DFT results

- Ni₃Sn (space group P6₃/mmc, no. 194), substitutional Bi impurity at the Sn site (BiSn), 1 in every 6 substituted: r2SCAN meta-GGA unit-cell parameter a 5.267 Å, c-axis length 4.228 Å, mean distance between the dopant and its 12 nearest neighbours 2.669 Å, change in average atomic volume 1.325 %
- germanium ditelluride (GeTe₂) (space group I-42d, no. 122), (110) slab, t_film = 8.3 Å: HSE06 hybrid DFT (remark: doubtful: it includes the strain energy of another functional's geometry) E_surf 0.4 J/m^2
- HfNTi₂ (space group Cmmm, no. 65): r2SCAN+SOC mean density of states in a window of roughly ±0.2 eV centred on EF 0.416 states/eV per atom, mean Fermi velocity ⟨vF⟩ 3.699 10⁵ m/s
- YWN3 (space group C2/m): r2SCAN meta-GGA formation energy -1.2 eV/atom
- Sc₆Se₅Si(010) slab (space group C2/m, no. 12), t_film = 11.5 Å: DFT-LDA mean density of states in a window of roughly ±0.2 eV centred on EF 0.627 states/eV per atom
- GeSi₇Sn₈ (space group P-4, no. 81), substitutional As impurity at the Sn site (AsSn) (site 2 of 4), 1 in every 16 substituted: HSE06 hybrid DFT (remark: doubtful) substitutional energy 0.4 eV
- F₆GaPd (space group P-1, no. 2): PET-MAD-S 1.6 (machine-learned potential) cell volume per atom 12 Å^3/atom
- AuInSc, thin (11-20)-oriented layer, thickness of about 9 Å, with substitution of the outermost In by Mg: HSE06 hybrid DFT computed bandgap energy 0.0 eV
- AsMgPd₂, thin (001)-oriented layer, thickness ≈ 8 Å, indices referred to the ordered cell, Cd substituted for the outermost Mg: r2SCAN meta-GGA mean density of states in a window of roughly ±0.2 eV centred on EF 0.446 states/eV per atom
- AgCaCu₄ (space group I-4m2, no. 119): r2SCAN meta-GGA elastic constant C33 137.9 GPa, elastic constant C44 33.16 GPa, Voigt-Reuss-Hill Poisson ratio ν_VRH 0.355, vL (polycrystal) 4.380 km/s, S-wave velocity of the polycrystalline material 2.074 km/s, Debye temperature ΘD from the average sound velocity 281.9 K
- Ru₆Si₅Zn (space group C2/m, no. 12), neutral Si-site vacancy (VSi) (site 2 of 3), 24-atom supercell, elemental reference states: BEEF-vdW (remark: doubtful: it includes the strain energy of another functional's geometry) defect formation energy 2.5 eV
- ZrNb4VIr2 (space group P-4m2): MS1 (remark: doubtful: it includes the strain energy of another functional's geometry) ZrNb₅Ir₂–ZrV₅Ir₂ mixing energy (P-4m2 endmembers as reference) 13.91 meV per atom
- CoGa₂Mg(010) slab (space group P2₁/c, no. 14), t_film = 10.7 Å: DFT (PBEsol) mean density of states in a window of roughly ±0.2 eV centred on EF 0.526 states/eV per atom
- MgTi4InN2 (space group P-6m2), (11-20) surface, 7.6 Å film: HSE06 hybrid DFT (remark: doubtful: it includes the strain energy of another functional's geometry) E_surf 1.9 J/m^2
- Pt₂Si₂Zr (space group P4/nmm, no. 129), neutral Si interstitial (Siᵢ), periodic cell with 40 atoms: HSE06 hybrid DFT mean density of states in a window of roughly ±0.4 eV centred on EF 0.317 states/eV per atom
- indium antimonate (InSbO₄) (space group Cmmm, no. 65): HSE06 hybrid DFT computed bandgap energy 2.4 eV